S_i in CN3Zr4 [R-3m] was studied in DFT-r2SCAN, where its change of the cell's net moment with one S atom added equals 0.00 μB. S_i in Hf2N3Sc [P-3m1] was studied in DFT-r2SCAN, where its change of the cell's net moment with one S atom added equals 0.00 μB.